CsLiCdS$_2$ (space group P3m1); DFT-LDA; average volume per atom 24.2 Å³ per atom